Computed values

compound; symmetry; case; functional; remark; formation enthalpy [eV]
RbInP; C2/m; neutral In vacancy, 36-atom cell, from the pure elements; SevenNet-0 (machine-learned potential); -; 1.50
Rh3Ru4; P6_3/m; neutral V_Rh center, 28-atom cell, Ru-rich; DFT (PBEsol); -; 2.30
La2GeMoO8; I-4; neutral V_La center (site 2 of 2), 24-atom cell, from the pure elements; hybrid DFT (HSE06); doubtful: it includes the strain energy of another functional's geometry; 14.69
InAu4Sr2Si3; P-4m2; neutral V_Au center (site 1 of 3), 30-atom cell, from the pure elements; PET-OMat-S (machine-learned potential); -; 1.11
Ta8Ir; I4/mmm; neutral Ir-on-Ta antisite (14-fold site), 27-atom cell, Ta-rich; DFT (r2SCAN); -; 1.07
Cu2PdSc8; C2/m; neutral V_Cu center, 33-atom cell, from the pure elements; DFT (r2SCAN); -; 1.37
SnNiZr10Sb4; C2; neutral Sn_Zr center (6-fold site), 32-atom cell, from the pure elements; DFT (r2SCAN); -; 1.67
GaAl3Sb3As; R3m; neutral V_Ga center, 32-atom cell, from the pure elements; DFT (r2SCAN); -; 2.93
NbPtB; Cmcm; neutral B vacancy, 30-atom cell, from the pure elements; hybrid DFT (HSE06); doubtful: it includes the strain energy of another functional's geometry; 2.79
TaRbSBr4; C2; neutral V_Br center (3-fold site), 28-atom cell, from the pure elements; DFT (r2SCAN); doubtful: it includes the strain energy of another functional's geometry; 2.76
Y2FeCo3Si4; P-4m2; neutral Si vacancy (next to 2 Co, 2 Fe and 1 Si), 40-atom cell, from the pure elements; DFT (r2SCAN); doubtful; 3.23
Sn2Ca7GeN2; Cmmm; neutral Sn_Ca center (site 1 of 4), 24-atom cell, from the pure elements; PET-MAD-S 1.6 (machine-learned potential); -; 1.42
CuYSi; P-6m2; neutral Cu_Y center, 36-atom cell, from the pure elements; PET-MAD-S 1.6 (machine-learned potential); -; 4.22
AlGa6InN8; P3m1; neutral V_Ga center (site 2 of 6), 48-atom cell, from the pure elements; DFT (r2SCAN); -; 7.19
Ni2Cr; I4/mmm; neutral V_Cr center, 27-atom cell, Ni-rich; hybrid DFT (HSE06); doubtful: it includes the strain energy of another functional's geometry; 2.42
Rh2Ru; P-3m1; neutral H_i center, 27-atom cell, Ru-rich; hybrid DFT (HSE06); doubtful: it includes the strain energy of another functional's geometry; 0.01
CrSrF4; I4/mcm; neutral V_F center, 24-atom cell, from the pure elements; hybrid DFT (HSE06); -; 6.03
PbBa2B6O12; R-3; neutral V_B center, 42-atom cell, from the pure elements; hybrid DFT (HSE06); -; 9.52
Ti2SiGe; Pmmm; neutral Si_Ge center, 32-atom cell, from the pure elements; DFT (r2SCAN); -; -0.14
SnHf2Se5Te; Cm; neutral V_Se center (site 4 of 5), 27-atom cell, from the pure elements; r2SCAN+rVV10; doubtful: it includes the strain energy of another functional's geometry; 1.85
TiZrHf2Si8; C222; neutral Zr_Hf center, 24-atom cell, from the pure elements; PET-OMat-S (machine-learned potential); -; -0.21
Al2Cu5Ni; P4/mmm; neutral Ni_Cu center (next to 4 Al, 6 Cu and 2 Ni), 32-atom cell, from the pure elements; DFT (PBEsol); -; -0.27
AlGa5InAs7; R3m; neutral V_Ga center (site 1 of 5), 42-atom cell, from the pure elements; MACE-MPA-0 (machine-learned potential); -; 2.68
Al2NiPt; I-4m2; neutral V_Pt center, 36-atom cell, from the pure elements; hybrid DFT (HSE06); doubtful: it includes the strain energy of another functional's geometry; 2.63